compound; case; method; remark; lowest eigenvalue of the saddle-point elastic dipole tensor relative to the orientation-averaged ground state (positive for lattice expansion) [eV]; second-largest eigenvalue of the migration dipole tensor P_sad − ⟨Pgs⟩, ground state averaged over its orientations, positive sign for dilation [eV]; largest eigenvalue of ΔPij = Pij(saddle) − ⟨Pij(ground state)⟩ averaged over orientations (positive for lattice expansion) [eV]
C-type scandia; C hopping between interstitial positions, path: the lowest for long-range travel, charge -2; r²SCAN; "a rival form or path lies close; not checked against measurements"; -13.0; -2.0; 8.8